fluorite-type CoSi2, substitutional W on the Si site (W_Si), site fraction 1/16; PET-OMAD-S (machine-learned potential); substitution energy: 1.14 eV
Au5Ge3Sr4 (Cm, #8), substitutional In on the Au site (In_Au) (site 4 of 5), site fraction 1/15; r2SCAN meta-GGA; substitution energy: 0.45 eV
D019 Ir3W, substitutional Ru on the W site (Ru_W), site fraction 1/6; HSE06 hybrid DFT; substitution energy: 1.96 eV
CaMgYZn (F-43m), Al substituting for Zn, 1 in 8; HSE06 hybrid DFT; substitution energy: -0.34 eV